ordered Hg0.25Zn0.75Te in Cm, #8 by HSE06 => calculated Eg (direct) 1.406 eV
Li2Se4SnSr in I-42m, #121 by HSE06 => calculated Eg (direct) 2.636 eV
HgLi2Se4Si in I-42m, #121 by HSE06 => calculated Eg (direct) 2.308 eV, harmonic average of the effective mass of holes over crystal directions 1.548 m_e
(100)-oriented AsCa2H surface in P4/nmm, #129, 10.9 Å film by r2SCAN => calculated Eg (direct) 1.724 eV
CsAu2P in Cmcm by r2SCAN-L => calculated Eg (direct) 1.233 eV
ordered Sr0.5Ca1.5Ge in Pmc21, #26 by optPBE-vdW => calculated Eg (direct) 0.481 eV
(010)-oriented AgBaBiTe3 surface in P21/m, #11, 9.0 Å film by r2SCAN => calculated Eg (direct) 1.333 eV
InGaAsSb in Cm, (010) surface, 6.5 Å film by r2SCAN => calculated Eg (direct) 0.767 eV
(11-20)-oriented BaOSZn surface in P3m1, #156, 6.0 Å film by HSE12 => calculated Eg (direct) 3.913 eV
Mg2GeO4 in Fddd, (001) surface, 13.5 Å film by vdW-DF2 => calculated Eg (direct) 2.941 eV; vs lab value: Mg2GeO4 (spinel, Fd-3m): optical gap 5.1 eV (film, spectroscopic ellipsometry)
HgN2 in C2/m, #12 by HSE06 => calculated Eg (direct) 1.505 eV, harmonic average of the effective mass of holes over crystal directions 0.428 m_e
(010)-oriented CdSe6Sn5 surface in C2/m, #12, 12.5 Å film by HSE06 => calculated Eg (direct) 1.343 eV